We ran r2SCAN+rVV10 on H-terminated Si0.5Ge0.5(100)-(2×1) (one H per dimer atom) after adsorption of 13.1 O atoms/nm² (surface unit cell of 1.23 nm²) (remark: a rebuilt layer, which a real surface needn't reach; from a provisional projection; one random arrangement of the alloy) and found that its avg. O-Si ICOHP (added O bonded to 2 Si, ≥1 of them over 0.6 Å above it) is -8.56 eV and its average ICOBI(O–Si) (added O bound to 2 Si, one or more of which sit over 0.6 Å above it) is 0.75.